Bi2Sb2Se3Te3 (space group P2/m), atomically thin sheet, 1-layer slab; SG4; computed band gap: 0.38 eV
NbPt2Al5 (space group Fmmm); r2SCAN+rVV10+SOC; computed band gap: 0.00 eV
Y3Rh2Sn, slab model of the (101) surface, approximately 10 Å thick, indexed in the ordered unit cell, with Co on the outermost Rh sites; HSEsol; computed band gap: 0.00 eV
ZrGeSeTe3 (space group Cmc21), atomically thin sheet, 1-layer slab; r2SCAN+D3(BJ)-ATM; computed band gap: 1.16 eV
Sc6IrSb2 (space group P-62m), (10-10)-oriented surface, 6.6-Å-thick slab; HSE12; computed band gap: 0.00 eV
RuPt8 (space group I4/mmm), (110)-oriented surface, 11.7-Å-thick slab; HISS; computed band gap: 0.00 eV
ScAuZnIn (space group F-43m); hybrid DFT (HSE06); computed band gap: 0.00 eV
PtCu3 (space group R-3m), (11-20)-oriented surface, 6.6-Å-thick slab; N12; computed band gap: 0.00 eV; vs lab value: bulk PtCu3 (disordered fcc (A1), Fm-3m): band gap = 0 eV (metallic, no gap)
CaBi2O4 (space group C2/m), (001)-oriented surface, 6.1-Å-thick slab; DFT (r2SCAN); computed band gap: 2.69 eV
Pd8In (space group I4/mmm), (110)-oriented surface, 17.6-Å-thick slab; hybrid DFT (HSE06); computed band gap: 0.00 eV
Ru5Ir6Co (space group Immm), (001) surface, 5.7 Å film; PBEsol+DMFT; computed band gap: 0.00 eV
Rb2Hg2SnI4 (space group I4/mmm); rMS-RPBEl (remark: doubtful: the gap is so narrow that the bands may be crossed or inverted); computed band gap: 0.10 eV